Mo1 N2 V1 (#166), with the lattice vectors of ZrMoN$_2$ by DFT-PBEsol => N(E) within ~0.2 eV of E$_F$ 1.015 states/eV per atom, average v$_F$ 2.783 10⁵ m/s, spin polarisation near the Fermi level 46.24 %, largest local spin magnetic moment μ$_{spin}$ 1.485 μB
Al1 In1 O3 (#194) by r2SCAN+rVV10 => conduction-band effective mass 0.29 m_e
Ta4Si3Ge (Cmmm) by PET-OMAD-S (machine-learned potential) => V/N 15.7 Å³/atom
Ta5VN6 (P-6), +1% uniaxial strain along [1-100], other dimensions held by DFT-r2SCAN => ⟨d$_{NN}$⟩ 2.075 Å, shortest center-to-vertex distance in the N coordination polyhedron 2.035 Å, d$_{max}$ from N to its first coordination shell 2.171 Å
TeMoO6, sheet, +3% biaxial strain in its plane by DFT-PBEsol (remark: doubtful) => electron affinity χ 7.52 eV
Co3 Fe1 (#25), -3% biaxial strain parallel to (010) by DFT-PBE => V/N 10.7 Å³/atom
Ca1 Te2 Zn1 (#166) by vdW-DF-cx => formation energy per atom -0.89 eV atom⁻¹
ordered Mg$_{0.25}$Zn$_{0.75}$S (#156) by DFT-PBEsol => formation energy per atom -0.95 eV atom⁻¹